{"compound": "cubic AlCoMn2", "space_group": "#216", "system": "biaxially strained by -1.5% in the (110) plane", "method": "DFT-r2SCAN", "density [g/cm³]": 6.438, "mean distance to the nearest neighbour [Å]": 2.514, "shortest distance from Al to its first shell of neighbours [Å]": 2.510, "longest distance from Al to its first shell of neighbours [Å]": 2.571, "strain normal to the (110) plane [%]": 1.032}
{"compound": "orthorhombic SnPd5", "space_group": "#59", "method": "DFT-r2SCAN", "density [g/cm³]": 11.54, "mean distance to the nearest neighbour [Å]": 2.770, "lattice constant a [Å]": 4.040, "lattice constant b [Å]": 8.317, "lattice constant c [Å]": 5.573, "mean distance from the Sn site to its 12 nearest neighbours [Å]": 2.807}
{"compound": "cubic CdCu4Zr", "space_group": "#216", "method": "DFT-r2SCAN", "density [g/cm³]": 8.867, "mean distance to the nearest neighbour [Å]": 2.615, "lattice constant a [Å]": 7.000, "mean distance from the Cd site to its 16 nearest neighbours [Å]": 2.934}
{"compound": "trigonal Ga2MnV3C2", "space_group": "#164", "system": "P-3m1 atomic arrangement with 0% mixed pairs", "method": "DFT-r2SCAN", "density [g/cm³]": 6.595, "mean distance to the nearest neighbour [Å]": 2.174, "lattice constant a [Å]": 2.913, "lattice constant c [Å]": 25.44}
{"compound": "HfCo4Zn2Ge", "space_group": "P4/mmm", "method": "DFT-r2SCAN", "density [g/cm³]": 10.46, "mean distance to the nearest neighbour [Å]": 2.483, "lattice constant a [Å]": 4.030, "lattice constant c [Å]": 6.040, "mean distance from the Co site to its 14 nearest neighbours [Å]": 2.686}
{"compound": "trigonal Zn2ScCaGe2", "space_group": "#164", "method": "DFT-r2SCAN", "density [g/cm³]": 5.068, "mean distance to the nearest neighbour [Å]": 2.627, "lattice constant a [Å]": 4.178, "lattice constant c [Å]": 7.826, "mean distance from the Zn site to its 3 nearest neighbours [Å]": 2.428}
{"compound": "tetragonal SnZnCdMgS4", "space_group": "#82", "method": "DFT-HSE06", "density [g/cm³]": 3.724, "mean distance to the nearest neighbour [Å]": 2.452, "lattice constant a [Å]": 5.962, "lattice constant c [Å]": 11.27, "mean distance from the Sn site to its 4 nearest neighbours [Å]": 2.786}
{"compound": "monoclinic ordered SnS0.75Te0.25", "space_group": "#15", "method": "DFT-PBEsol", "density [g/cm³]": 5.705, "mean distance to the nearest neighbour [Å]": 2.849, "lattice constant a [Å]": 8.225, "lattice constant b [Å]": 16.80, "lattice constant c [Å]": 7.160, "β of the conventional cell [°]": 124.7}
{"compound": "rhombohedral Pt3La2Mg2", "space_group": "#166", "method": "DFT-r2SCAN", "density [g/cm³]": 9.473, "mean distance to the nearest neighbour [Å]": 2.735, "lattice constant a [Å]": 5.030, "lattice constant c [Å]": 21.88, "mean distance from the La site to its 13 nearest neighbours [Å]": 3.283}
{"compound": "orthorhombic Co2MgO3", "space_group": "#65", "method": "DFT-PBEsol", "density [g/cm³]": 5.456, "mean distance to the nearest neighbour [Å]": 1.911, "lattice constant a [Å]": 3.786, "lattice constant b [Å]": 10.76, "lattice constant c [Å]": 2.841, "mean distance from the Co site to its 4 nearest neighbours [Å]": 1.884}
{"compound": "rhombohedral AgK5As2", "space_group": "#166", "method": "DFT-PBEsol", "density [g/cm³]": 2.970, "mean distance to the nearest neighbour [Å]": 3.071, "lattice constant a [Å]": 5.678, "lattice constant c [Å]": 27.23, "mean distance from the K site to its first shell of neighbours [Å]": 3.643}
{"compound": "TiMnFe2Ir2Al2", "space_group": "I-4", "method": "DFT-PBEsol", "density [g/cm³]": 10.70, "mean distance to the nearest neighbour [Å]": 2.522, "lattice constant a [Å]": 5.874, "lattice constant c [Å]": 11.75}